First-principles data

Task: estimate the DFT-r2SCAN result for Ba2 Gd2 O5 [R3̄m, no. 166].
Answer: ΔE_f -3.26 eV atom⁻¹

Task: estimate the DFT-r2SCAN result for Co1 Hf6 Sn2 [P6̄2m, no. 189].
Answer: ΔE_f -0.38 eV atom⁻¹

Q: What does DFT-r2SCAN give for Be4 Fe1 Ga1 [F4̄3m, no. 216]?
A: The ΔE_f is -0.07 eV atom⁻¹.

Task: estimate the DFT-r2SCAN result for Ac1 Lu1 O6 W1 [P3̄1c, no. 163].
Answer: ΔE_f -3.23 eV atom⁻¹

Task: estimate the DFT-r2SCAN result for CdGa2Te2Se2 [C2].
Answer: ΔE_f -0.60 eV atom⁻¹

Task: estimate the DFT-r2SCAN result for Zr2Mn3Be [R-3m].
Answer: ΔE_f -0.12 eV atom⁻¹

Q: What does DFT-r2SCAN give for B4 Fe2 Nd3 Ni9 [P6/mmm, no. 191]?
A: The ΔE_f is -0.33 eV atom⁻¹.

Q: What does r2SCAN+rVV10 give for Bi2 Ra2 Sr1 [P3̄m1, no. 164]?
A: The ΔE_f is -0.99 eV atom⁻¹.

Q: What does r2SCAN+rVV10 give for I1 La2 Ni2 [P6₃/mmc, no. 194]?
A: The ΔE_f is -0.77 eV atom⁻¹.

Task: estimate the DFT-r2SCAN result for Mn1 P1 Sc1 [Pnma, no. 62].
Answer: ΔE_f -1.10 eV atom⁻¹

Q: What does DFT-PBEsol give for Ba3In3Ge20 [Pm-3n]?
A: The ΔE_f is -0.18 eV atom⁻¹.

Task: estimate the DFT-r2SCAN result for Ir1 Mg1 Ru1 Si1 [F4̄3m, no. 216].
Answer: ΔE_f -0.56 eV atom⁻¹

Task: estimate the r2SCAN+rVV10 result for Ni1 S4 Zr2 [C2/m, no. 12] (no spin).
Answer: ΔE_f -1.56 eV atom⁻¹

Task: estimate the DFT-PBE result for Cu2BeAl2S5 [C222].
Answer: ΔE_f -0.84 eV atom⁻¹

Task: estimate the DFT-r2SCAN result for Mg3 N3 Sc1 [R3̄, no. 148].
Answer: ΔE_f -1.07 eV atom⁻¹

Task: estimate the r2SCAN+U result for vanadyl arsenate (VO(AsO₄)) [Cc, no. 9].
Answer: ΔE_f -1.81 eV atom⁻¹

Q: What does DFT-r2SCAN give for Ag1 Li1 O1 [Cmme, no. 67]?
A: The ΔE_f is -1.05 eV atom⁻¹.

Q: What does HSEsol give for Cs1 Sc1 Sn2 Te6 [P1, no. 1]?
A: The ΔE_f is -0.62 eV atom⁻¹.

Q: What does r2SCAN+rVV10 give for trirutile-type magnesium bismuthate?
A: The ΔE_f is -1.46 eV atom⁻¹.

Q: What does DFT-r2SCAN give for malayaite (CaSnSiO₅)?
A: The ΔE_f is -2.75 eV atom⁻¹.

Task: estimate the HSEsol result for Mg2ZnP2 [Cm].
Answer: ΔE_f -0.61 eV atom⁻¹

Task: estimate the DFT-r2SCAN result for BaReO3 [Pm-3m].
Answer: ΔE_f -2.32 eV atom⁻¹

Task: estimate the r2SCAN+U result for Fe1 K1 O5 Y2 [Immm, no. 71].
Answer: ΔE_f -2.96 eV atom⁻¹

Q: What does DFT-r2SCAN give for Br4 S2 Te2 Zr3 [P2/m, no. 10]?
A: The ΔE_f is -1.49 eV atom⁻¹.

Task: estimate the r2SCAN+U result for Ag1 F4 Ni1 [P2/c, no. 13].
Answer: ΔE_f -1.78 eV atom⁻¹

Task: estimate the DFT-PBE result for Li3 Mg2 Si1 [P6₃/mmc, no. 194].
Answer: ΔE_f -0.13 eV atom⁻¹

Task: estimate the DFT-r2SCAN result for LiCa2CuN2 [Pmmm].
Answer: ΔE_f -0.72 eV atom⁻¹

Q: What does r2SCAN+U give for F4 K1 Mo1 [P2₁/c, no. 14]?
A: The ΔE_f is -2.91 eV atom⁻¹.

Q: What does r2SCAN+rVV10 give for Mn2Cu2BeP2 [Cmcm]?
A: The ΔE_f is -0.28 eV atom⁻¹.

Task: estimate the r2SCAN+U result for Co1 Cr1 Fe2 O6 [R3, no. 146].
Answer: ΔE_f -1.71 eV atom⁻¹

Q: What does r2SCAN+rVV10 give for Lu2 Sn1 Te4 [Pnma, no. 62]?
A: The ΔE_f is -1.15 eV atom⁻¹.

Task: estimate the DFT-r2SCAN result for Be1 C1 N2 [R3m, no. 160].
Answer: ΔE_f -0.47 eV atom⁻¹